DFT results

With r²SCAN, we obtain for Ba2Pd(PO4)2 [C2/m] (at 300 kelvin) a phononic part of the thermal conductivity for heat flow along the crystallographic a axis of 3.4 W/m·K, a LTC along the b-axis of 4.7 W/m·K and a κ_L along c of 3.0 W/m·K.

Calculations on BaV2(P2O7)2 [P-1] (at 600 K) with r2SCAN+U yield a phononic part of the thermal conductivity for heat flow along the crystallographic a axis of 1.9 W/m·K, a LTC along the b-axis of 1.8 W/m·K and a κ_L along c of 2.0 W/m·K.

Calculations on chalcopyrite ZnSnAs2 (at 600 kelvin) with r2SCAN+rVV10 yield a lattice thermal conductivity κ_L of 7.8 W/m·K, an isotope-pure lattice thermal conductivity (LTC) of 7.9 W/m·K, a κ_lat (grain size 100 nm) of 4.0 W/m·K, a phononic thermal diffusivity of 4.8 mm²/s, an isochoric heat capacity per unit volume of 1.63 MJ/(m³ K) and a heat-capacity-weighted phonon–phonon linewidth in per cent of frequency of 2.6.

With r²SCAN, we obtain for SrCu2O2 [I41/amd] (at 300 K) a phononic part of the thermal conductivity for heat flow along the crystallographic a axis of 2.5 W/m·K, a LTC along the b-axis of 2.5 W/m·K and a κ_L along c of 2.8 W/m·K.

Calculations on MgRu2O6 [P-31m] (at 600 K) with r²SCAN yield a lattice thermal conductivity κ_L of 2.5 W/m·K, an isotope-pure lattice thermal conductivity (LTC) of 2.5 W/m·K, a κ_lat (grain size 100 nm) of 2.2 W/m·K, a phononic thermal diffusivity of 0.71 mm²/s, an isochoric heat capacity per unit volume of 3.50 MJ/(m³ K) and a heat-capacity-weighted phonon–phonon linewidth in per cent of frequency of 5.9.

With r²SCAN, we obtain for the barium scandium tungsten oxide Ba3Sc2WO9 [P-3m1] (at 600 kelvin) a lattice thermal conductivity κ_L of 2.8 W/m·K, an isotope-pure lattice thermal conductivity (LTC) of 2.8 W/m·K, a κ_lat (grain size 100 nm) of 2.4 W/m·K, a phononic thermal diffusivity of 1.0 mm²/s, an isochoric heat capacity per unit volume of 2.79 MJ/(m³ K) and a heat-capacity-weighted phonon–phonon linewidth in per cent of frequency of 4.7.

Calculations on the manganese tantalum oxide MnTaO4 [P-1] (at 300 kelvin) with r2SCAN+U yield a lattice thermal conductivity κ_L of 8.5 W/m·K, an isotope-pure lattice thermal conductivity (LTC) of 8.5 W/m·K, a κ_lat (grain size 100 nm) of 5.4 W/m·K, a phononic thermal diffusivity of 3.0 mm²/s, an isochoric heat capacity per unit volume of 2.80 MJ/(m³ K) and a heat-capacity-weighted phonon–phonon linewidth in per cent of frequency of 1.6.

With r²SCAN, we obtain for BaLa2(Te3O8)(TeO3)2 [C2/c] (at 300 kelvin) a lattice thermal conductivity κ_L of 0.98 W/m·K, an isotope-pure lattice thermal conductivity (LTC) of 0.98 W/m·K, a κ_lat (grain size 100 nm) of 0.89 W/m·K, a phononic thermal diffusivity of 0.49 mm²/s, an isochoric heat capacity per unit volume of 2.00 MJ/(m³ K) and a heat-capacity-weighted phonon–phonon linewidth in per cent of frequency of 4.9.

Calculations on the barium calcium oxide BaCaO2 [Pnma] (at 600 kelvin) with r²SCAN yield a phononic part of the thermal conductivity for heat flow along the crystallographic a axis of 1.7 W/m·K, a LTC along the b-axis of 2.4 W/m·K and a κ_L along c of 1.8 W/m·K.

Calculations on the cobalt nickel silicide CoNi7Si8 [P-1] (at 600 kelvin) with r²SCAN (remark: metallic, and in good metals electrons carry most of the heat; the lattice part leaves out scattering by electrons, so may be too high) yield a lattice thermal conductivity κ_L of 5.0 W/m·K, an isotope-pure lattice thermal conductivity (LTC) of 5.0 W/m·K, a κ_lat (grain size 100 nm) of 4.0 W/m·K, a phononic thermal diffusivity of 1.5 mm²/s, an isochoric heat capacity per unit volume of 3.37 MJ/(m³ K) and a heat-capacity-weighted phonon–phonon linewidth in per cent of frequency of 2.2.

With r²SCAN, we obtain for YTiSbO6 [P312] (at 600 kelvin) a phononic part of the thermal conductivity for heat flow along the crystallographic a axis of 4.6 W/m·K, a LTC along the b-axis of 4.6 W/m·K and a κ_L along c of 3.6 W/m·K.

Calculations on the yttrium sulfide YS2 [P21/c] (at 600 kelvin) with r²SCAN yield a phononic part of the thermal conductivity for heat flow along the crystallographic a axis of 1.4 W/m·K, a LTC along the b-axis of 1.6 W/m·K and a κ_L along c of 1.5 W/m·K.

With r²SCAN, we obtain for Sr-hardystonite (Sr2ZnSi2O7) (at 600 kelvin) a lattice thermal conductivity κ_L of 1.4 W/m·K, an isotope-pure lattice thermal conductivity (LTC) of 1.4 W/m·K, a κ_lat (grain size 100 nm) of 1.3 W/m·K, a phononic thermal diffusivity of 0.54 mm²/s, an isochoric heat capacity per unit volume of 2.68 MJ/(m³ K) and a heat-capacity-weighted phonon–phonon linewidth in per cent of frequency of 6.9.

Calculations on Ba2Fe(BO3)2 [P-1] (at 300 kelvin) with r2SCAN+U yield a lattice thermal conductivity κ_L of 2.3 W/m·K, an isotope-pure lattice thermal conductivity (LTC) of 2.3 W/m·K, a κ_lat (grain size 100 nm) of 1.9 W/m·K, a phononic thermal diffusivity of 1.0 mm²/s, an isochoric heat capacity per unit volume of 2.27 MJ/(m³ K) and a heat-capacity-weighted phonon–phonon linewidth in per cent of frequency of 3.6.

With r²SCAN, we obtain for AlIrF6 [R-3] (at 300 K) a phononic part of the thermal conductivity for heat flow along the crystallographic a axis of 17 W/m·K, a LTC along the b-axis of 17 W/m·K and a κ_L along c of 22 W/m·K.

Calculations on the indium rhenium oxide In6ReO12 [R-3] (at 300 kelvin) with r²SCAN yield a lattice thermal conductivity κ_L of 2.0 W/m·K, an isotope-pure lattice thermal conductivity (LTC) of 2.0 W/m·K, a κ_lat (grain size 100 nm) of 1.8 W/m·K, a phononic thermal diffusivity of 0.76 mm²/s, an isochoric heat capacity per unit volume of 2.67 MJ/(m³ K) and a heat-capacity-weighted phonon–phonon linewidth in per cent of frequency of 6.0.